Computed values

At the Eliashberg theory (on r2SCAN's linear response, with PBEsol's spin-orbit correction) level, TiTa3 in R3m, #160 (spin-orbit: if heavy) shows a superconducting Tc within the isotropic approximation to Eliashberg theory of 11.8 K, an anisotropic Migdal–Eliashberg critical temperature Tc (r²SCAN, SOC-corrected where applicable) of 11.9 K, a λ of 1.19, an α²F-weighted log-average phonon energy from r2SCAN, including any correction for SOC of 12.6 meV, a linear specific heat coefficient γel (r2SCAN, incl. any SOC correction) of 28.09 mJ/(mol K²) and a clean-limit London penetration depth (r2SCAN, with any spin-orbit correction) of 75 nm. At the isotropic Eliashberg theory in r2SCAN level, Zr5Mo in C2/m, #12 (spin-orbit: if heavy) shows a superconducting Tc within the isotropic approximation to Eliashberg theory of 8.4 K. At the isotropic Eliashberg theory in PBEsol level, Na5C4S2 in Cmcm shows a superconducting Tc within the isotropic approximation to Eliashberg theory of 2.1 K. At the isotropic Eliashberg theory in PBEsol level, Hf4NbN5 in I4/m, #87 shows a superconducting Tc within the isotropic approximation to Eliashberg theory of 6.3 K. According to isotropic Eliashberg theory in PBEsol, Li2Pd2H3 in P4/mmm, #123 has a superconducting Tc within the isotropic approximation to Eliashberg theory of 1.3 K. According to Eliashberg theory (on r2SCAN's linear response, with PBEsol's spin-orbit correction), Nb2NiTe6 in C2/m, #12 (spin-orbit: if heavy) has a superconducting Tc within the isotropic approximation to Eliashberg theory of 1.0 K, an anisotropic Migdal–Eliashberg critical temperature Tc (r²SCAN, SOC-corrected where applicable) of 1.5 K, a λ of 0.54, an α²F-weighted log-average phonon energy from r2SCAN, including any correction for SOC of 10.2 meV, a linear specific heat coefficient γel (r2SCAN, incl. any SOC correction) of 12.71 mJ/(mol K²) and a clean-limit London penetration depth (r2SCAN, with any spin-orbit correction) of 115 nm. According to isotropic Eliashberg theory in r2SCAN, HfNb6Mo5 in P3m1, #156 has a superconducting Tc within the isotropic approximation to Eliashberg theory of 3.7 K. According to isotropic Eliashberg theory in PBEsol, Sc5S4Cl2 in P-3m1, #164 has a superconducting Tc within the isotropic approximation to Eliashberg theory of 4.9 K. At the isotropic Eliashberg theory in r2SCAN level, NiCu4Al5 in C2/m, #12 shows a superconducting Tc within the isotropic approximation to Eliashberg theory of 0.0 K. According to isotropic Eliashberg theory in r2SCAN, AgO in P42/mmc (spin-orbit: if heavy) has a superconducting Tc within the isotropic approximation to Eliashberg theory of 11.6 K. According to isotropic Eliashberg theory in PBEsol, TiNb4MoSn2 in P-4m2, #115 has a superconducting Tc within the isotropic approximation to Eliashberg theory of 19.7 K. According to isotropic Eliashberg theory in r2SCAN, GaAl3 in R-3m (spin-orbit: if heavy) has a superconducting Tc within the isotropic approximation to Eliashberg theory of 2.0 K.